Calculated properties

Formula  Space group  System  Theory  Remark  Result  measured
BaPbTe2  R-3m  -  DFT (r2SCAN)  -  mass density 6.312 g cm⁻³; mean nearest-neighbour distance 3.366 angstrom; a-axis length 4.813 angstrom; lattice constant c 23.59 angstrom; mean Ba-site bond distance (CN = 6) 3.486 angstrom  -
CoNi2MgC  P4/mmm  -  DFT (PBEsol)  -  mass density 6.670 g cm⁻³; mean nearest-neighbour distance 2.023 angstrom; mean interatomic distance between cobalt and its 2 nearest neighbouring atoms 1.841 angstrom; mean interatomic distance between nickel and its 2 nearest neighbouring atoms 1.896 angstrom  -
AlW2Zr3C2  P3m1, No. 156  -  DFT (r2SCAN)  -  mass density 8.979 g cm⁻³; mean nearest-neighbour distance 2.386 angstrom; a-axis length 3.174 angstrom; lattice constant c 14.67 angstrom; mean W-site bond distance (CN = 3) 2.149 angstrom  -
Al5Mo3  Cmmm, No. 65  -  DFT (r2SCAN)  -  mass density 5.856 g cm⁻³; mean nearest-neighbour distance 2.637 angstrom; a-axis length 8.089 angstrom; length of lattice vector b 8.341 angstrom; lattice constant c 3.553 angstrom; mean Mo-site bond distance (CN = 12) 2.790 angstrom  -
Al2Li2SeTe3  P3m1, No. 156  -  rVV10  -  mass density 3.776 g cm⁻³; mean nearest-neighbour distance 2.706 angstrom; a-axis length 4.012 angstrom; lattice constant c 16.71 angstrom; mean Li-site bond distance (CN = 4) 2.788 angstrom  -
Li3N  Pm-3m, No. 221  -2% uniaxial strain along [001]  DFT (r2SCAN)  -  mass density 1.018 g cm⁻³; mean nearest-neighbour distance 1.915 angstrom; smallest first-neighbour distance of nitrogen 1.894 angstrom; longest N–X distance (X = first-shell neighbor) 1.936 angstrom; mean transverse normal strain 0.176 %  unstrained Li3N (P6/mmm): density 1.27 g/cm³
NiBaSO  Cmcm, No. 63  -  DFT (PBEsol)  -  mass density 5.717 g cm⁻³; mean nearest-neighbour distance 2.199 angstrom; a-axis length 3.881 angstrom; length of lattice vector b 12.16 angstrom; lattice constant c 6.010 angstrom; mean Ni-site bond distance (CN = 2) 1.918 angstrom  -
PtTiGe  P6_3/mmc, No. 194  -  DFT (r2SCAN)  -  mass density 11.37 g cm⁻³; mean nearest-neighbour distance 2.613 angstrom; a-axis length 4.332 angstrom; lattice constant c 5.673 angstrom; mean Pt-site bond distance (CN = 11) 2.766 angstrom  -
CoFrF6  R-3, No. 148  -  DFT (r2SCAN)  -  mass density 4.846 g cm⁻³; mean nearest-neighbour distance 1.925 angstrom; mean Co-site bond distance (CN = 6) 1.750 angstrom  -
HfZnAg2Te4  I-42m, No. 121  -  DFT (r2SCAN)  -  mass density 6.282 g cm⁻³; mean nearest-neighbour distance 2.714 angstrom; a-axis length 6.323 angstrom; lattice constant c 12.82 angstrom; mean Hf-site bond distance (CN = 4) 2.747 angstrom  -
InTl2Mn3Ti6  Cmmm, No. 65  -  DFT (r2SCAN)  -  mass density 8.331 g cm⁻³; mean nearest-neighbour distance 2.670 angstrom; a-axis length 4.316 angstrom; length of lattice vector b 12.96 angstrom; lattice constant c 6.955 angstrom; mean interatomic distance between indium and its 12 nearest neighbouring atoms 3.013 angstrom  -
V2NSb  P6_3/mmc, No. 194  -  DFT (r2SCAN)  -  mass density 7.324 g cm⁻³; mean nearest-neighbour distance 2.242 angstrom; a-axis length 3.177 angstrom; lattice constant c 12.33 angstrom; mean Sb-site bond distance (CN = 6) 2.870 angstrom  -
HfZrN2  Pmma  -  DFT (r2SCAN)  -  mass density 10.44 g cm⁻³; mean nearest-neighbour distance 2.280 angstrom; a-axis length 5.458 angstrom; length of lattice vector b 3.164 angstrom; lattice constant c 5.482 angstrom; mean Zr-site bond distance (CN = 6) 2.280 angstrom  -
Sn2Cl3Br  Cmcm  -  r2SCAN+rVV10  -  mass density 3.522 g cm⁻³; mean nearest-neighbour distance 2.729 angstrom; a-axis length 4.532 angstrom; length of lattice vector b 12.45 angstrom; lattice constant c 14.16 angstrom; Cl-site bond distance averaged over the first neighbor shell 3.231 angstrom  -
HfZrGe2Sb2  P4mm, No. 99  -  DFT (r2SCAN)  -  mass density 8.700 g cm⁻³; mean nearest-neighbour distance 2.842 angstrom; a-axis length 3.812 angstrom; lattice constant c 8.648 angstrom; mean Hf-site bond distance (CN = 9) 2.930 angstrom  -
HfBiFeCaO6  R3, No. 146  -  hybrid DFT (HSE06)  not the ground state  mass density 7.218 g cm⁻³; mean nearest-neighbour distance 2.073 angstrom; a-axis length 5.491 angstrom; lattice constant c 15.31 angstrom; mean interatomic distance between bismuth and its 6 nearest neighbouring atoms 2.386 angstrom; mean interatomic distance between iron and its 6 nearest neighbouring atoms 2.073 angstrom  -
AuTiHf  P4/nmm, No. 129  -  DFT (r2SCAN)  -  mass density 12.63 g cm⁻³; mean nearest-neighbour distance 2.858 angstrom; a-axis length 3.151 angstrom; lattice constant c 11.21 angstrom; mean Au-site bond distance (CN = 13) 3.011 angstrom  -
alpha-Sn  -  -  DFT (r2SCAN)  -  mass density 5.570 g cm⁻³; mean nearest-neighbour distance 2.843 angstrom; a-axis length 6.566 angstrom; mean Sn-site bond distance (CN = 4) 2.843 angstrom  density 5.75 g/cm³ (grey, diamond, 298 K), a = 6.46 Å (α)
ZnAu2GeTe4  I-4, No. 82  -  DFT (r2SCAN)  -  mass density 7.234 g cm⁻³; mean nearest-neighbour distance 2.670 angstrom; a-axis length 6.247 angstrom; lattice constant c 12.26 angstrom; mean Au-site bond distance (CN = 4) 2.727 angstrom  -
Cd6SSeTe4  P3m1, No. 156  -  rVV10  -  mass density 6.651 g cm⁻³; mean nearest-neighbour distance 2.965 angstrom; a-axis length 4.219 angstrom; lattice constant c 20.98 angstrom; Cd-site bond distance averaged over the first neighbor shell 2.970 angstrom  -
B1 LaN  -  -  DFT (r2SCAN)  -  mass density 6.823 g cm⁻³; mean nearest-neighbour distance 2.650 angstrom; a-axis length 5.300 angstrom; smallest separation between any lanthanum atom and another atom 2.650 angstrom  density 6.85 g/cm³, a = 5.295 Å (NaCl type)
InVZrC  P-3m1, No. 164  -  DFT (r2SCAN)  -  mass density 7.009 g cm⁻³; mean nearest-neighbour distance 2.367 angstrom; a-axis length 3.231 angstrom; lattice constant c 14.09 angstrom; mean Zr-site bond distance (CN = 3) 2.260 angstrom  -
gamma-Mg2GeO4  -  -2% biaxial strain in the (001) plane  DFT (r2SCAN)  -  mass density 4.494 g cm⁻³; mean nearest-neighbour distance 1.846 angstrom; smallest first-neighbour distance of germanium 1.772 angstrom; longest Ge–X distance (X = first-shell neighbor) 1.772 angstrom; (001) out-of-plane strain 1.613 %  unstrained Mg2GeO4 (spinel, Fd-3m): density 4.38 g/cm³
ZnNaLiS2  C2/c, No. 15  -  DFT (r2SCAN)  -  mass density 2.430 g cm⁻³; mean nearest-neighbour distance 2.457 angstrom; a-axis length 8.200 angstrom; length of lattice vector b 12.53 angstrom; lattice constant c 5.757 angstrom; ∠(a, c) of the conventional cell 132.6 degrees  ZnNaLiS2 (P-3m1): density 2.885 g/cm³ (calculated from X-ray cell)